Simulation summary

Calculations on MnCo2Sn in Fm-3m with GGA-PBEsol yield an electronic density of states near the Fermi level (within about 0.4 eV) of 0.450 states/eV per atom, a degree of spin polarisation around E<sub>F</sub> of 48.95 % and a largest local magnetic moment (spin contribution) of 3.146 Bohr magnetons. When MnCo2Sn (Fm-3m) is measured, the ordered moment is 4 μB (L2_1, for Mn).